DFT results

Within LC-ωPBE, an interfacial Si dangling bond (O₂Si back-bonds) at the Si(111)/SiO2 interface (1.4 Å into the amorphous SiO2 from interface 1, total charge 0, reaction: Si• + HF → Si-F + H) (remark: one path at one site in one model; the released atom ends up bonded, not free; not checked against measurements) is found to have an initial-state energy relative to the isolated neutral dangling bond and gas-phase HF of -0.01 eV and an energy of the transition state with respect to the neutral dangling bond plus free HF of 0.33 eV. Within PBEsol + Kubo-Greenwood, random substitution of aluminum by antimony in copper dialuminide (CuAl2) in I4/mcm, no. 140 (18% of Al sites, equivalent to 11.9 per 100 total lattice sites, no thermal vibrations, isotropic average) (remark: not fully relaxed) is found to have an electrical resistivity in the T → 0 limit of 25.3 μΩ cm and a ratio of residual resistivity ρ0 to defect content of 2.1 μΩ cm per % of sites. Within DD-PBE0 on HSE06 geometries, a Nb–Sc defect pair (Nb_{Hf}–Sc_{Hf}) in monoclinic hafnium(IV) oxide in P21/c, no. 14 (charge +1, spin 1/2, about C1 symmetry, nucleus: Sc with 7 O at 2.12 to 2.28 Å, part of the defect, 2.19 Å from the atom with the most spin) (remark: not checked against measurements) is found to have a CQ(⁴⁵Sc) of 13.8 MHz. Within optB88-vdW//rev-vdW-DF2, Al(CH3CH(CH2)CH3)2Cl* → Al(CH3CH(CH2)CH3)2* + Cl* on the Al-terminated Ni2Al3(10-11) surface (remark: the same calculation in rev-vdW-DF2 missed its lab check) is found to have an activation energy (Ea) relative to the adsorbed reactant state of 0.33 eV and a transition-state energy referenced to the vapor-phase reactant of -1.79 eV. Within optB88-vdW//rev-vdW-DF2, the reaction SiN(CH2CH(CH3)(O))(CH3)2* → dmap* + Si* on Ni(111) (dmap: 1-dimethylamino-2-propoxide) (remark: not checked against measurements) is found to have a ΔE_rxn (species adsorbed separately) of -0.39 eV. A Mg–vacancy defect pair (Mg_{Ga}–V_{Ga}) in monoclinic gallium sesquioxide (on the 4-fold O-coordinated Ga site (mean Ga–O 1.84 Å) and the 6-fold O-coordinated Ga site (mean Ga–O 2.00 Å), magnetic moment 1 μB in the +1 charge state and 2 μB in the 0 state, metastable configuration for charges +1 and 0) was studied in r2SCAN (remark: the same atoms are lower as another defect; may be a broken-symmetry spin state; one charge is never the lowest (negative U); the pair isn't bound at some charges; such values missed their lab check), where its accepting-mode phonon energy ħΩ for charge state +1, along the +1/0 configuration coordinate equals 28 meV, its structural relaxation energy of the q = 0 state from the atomic positions of the q = +1 state equals 0.88 eV, its Huang–Rhys factor S for relaxation in charge state 0 from the geometry of charge state +1 equals 22, its accepting-mode phonon energy ħΩ for charge state 0, along the +1/0 configuration coordinate equals 31 meV and its emission FWHM at 0 K for electron capture in charge state +1 equals 0.48 eV. Within r2SCAN+rVV10, one Ar atom in amorphous Y2Si2O7 (at one cell's lowest site, centred 2.46 Å from the nearest atom of the undisturbed glass, closest contact Ar to O 2.72 Å) (remark: not checked against measurements; a learned potential made the glass; bonds of the glass change) is found to have a dissolution energy (referenced to the free gas, negative if favorable) of 0.70 eV and a solution-energy zero-point correction ΔE_ZPE of 0.03 eV. Cl on C's site next to Ti on Si's site in 4H-SiC in P63mc (4H polytype, charge -1, spin 1, on the quasi-cubic site of C and the quasi-cubic site of Si, about Cs symmetry, nucleus: Si with 3 C at 1.82 to 1.84 Å and 1 Cl at 2.22 Å, 3.8 Å from the atom with the most spin, mean of 2 alike) was studied in DD-PBE0 on HSE06 geometries, where its local spin population from Voronoi analysis equals 0.030 electrons. Within ωB97M-V/SMD//B3LYP-D4, the second transition state in the aqueous cleavage of the Sn-O bond of SnF3-OSi(OH)3 (a cluster model of a silicate of Sn) by H2O2 (keeping its O-O bond) (3 further explicit waters, etchant at 1 mol/L, a path on which the metal first binds the new group; at this point: 2 H transfers) is found to have a Sn-O WBO (bond to leaving group) of 0.39, a net atomic charge of the tin centre from intrinsic atomic orbitals of 2.08 e and a q_IAO(leaving O) of -0.93 e. gaseous TiH(vinyl)3 (name: hydridotrivinyltitanium) was studied in r2SCAN-D4//ωB97X-D3(BJ) (remark: not checked against measurements), where its ionization energy without geometry relaxation equals 8.77 eV, its first adiabatic ionization energy (cation relaxes to a rearranged structure) equals 5.68 eV, its adiabatic electron affinity (anion optimises to a rearranged structure) equals 0.89 eV and its vertical detachment energy of the isomerized anion equals 1.47 eV. Within r2SCAN+rVV10//rev-vdW-DF2, Al(C2H5)(EtCp) adsorbed on Al/Ru-terminated RuAl(110) (remark: the same calculation in rev-vdW-DF2 missed its lab check; an adsorbate's ring lies on the surface, and has nearly left its metal; some starts fell apart, so it may be short-lived; the slab's lower magnetic state isn't used) is found to have a formation energy relative to Al(s), CH4(g) and H2(g) of 6.23 eV. A C atom (bonded to 3 H and N; C-N 1.49 Å; one of 2 alike) of intact adsorbed ZrCp(NMe2)3 on clean (0001) surface of β-Si3N4 (adsorption density 0.67 nm⁻²) was studied in r2SCAN ΔSCF on r2SCAN+rVV10 geometries (remark: not checked against measurements; the surface is metastable, as it has a lower form; partly dissociated, with a bond stretched by over 18%), where its C 1s XPS peak shift on the binding-energy scale, referenced to the C site bonded to 3 H and N in the gas-phase ZrCp(NMe2)3 precursor equals 0.37 eV, its initial-state part of the C 1s shift (relative to C bonded to 3 H and N in gaseous ZrCp(NMe2)3) equals 1.47 eV and its final-state (screening) part of the C 1s shift relative to C bonded to 3 H and N in gaseous ZrCp(NMe2)3 equals -1.10 eV. nickel monogermanide (NiGe) in Pnma, no. 62 (structure type MnP, b < a < c, shear plane (101), shear direction [010], all other σij = 0) was studied in RPBE (remark: the same calculation in r2SCAN missed its lab check; the functionals may not fail in the same way), where its τ_ideal (true shear stress, first peak) equals 6.46 GPa. Within HISS, an O vacancy near the interface of Al2O3 on Ge(001) (6.0 Å into the amorphous Al2O3 from interface 2, the lower (001) face of Ge against Al2O3, at a site bonded to 3 Al, Fermi level at the VBM of Ge, against O2 molecules) (remark: one site in one model; not checked against measurements) is found to have a formation energy (q = 0) of 7.06 eV. Within transition-state theory on PBEsol with r2SCAN+rVV10's prefactor, a single Pt atom adsorbed on Ta(100) (remark: the same calculation in r2SCAN+rVV10 missed its lab check on barriers) is found to have a k_hop per path along the easiest direction (T = 25 °C) of 8.3e-13 s⁻¹, a k_hop per path along the easiest direction (T = 100 °C) of 6.6e-08 s⁻¹, a k_hop per path along the easiest direction (T = 250 °C) of 0.025 s⁻¹ and a k_hop per path along the easiest direction (T = 400 °C) of 32 s⁻¹. Ga_As defect close to the pseudomorphic In0.5Ga0.5As-on-InP(001) interface (at a depth of 3.8 Å in the In0.5Ga0.5As from interface 1, with 2 Ga + 2 In as nearest neighbors) was studied in TASK (remark: one site in one model; the same calculation in HSE06 missed its lab check), where its 0/-1 trap level above the In0.5Ga0.5As valence band edge equals 0.32 eV and its -1/-2 trap level above the In0.5Ga0.5As valence band edge equals 0.72 eV.